First-principles data

V₃SnC₂ (space group #194)
functional: PET-MAD-S 1.6 (machine-learned potential)
compression modulus: 174 GPa

K₂TlBiI₄Br₂ (space group #1)
functional: PBEsol
compression modulus: 13 GPa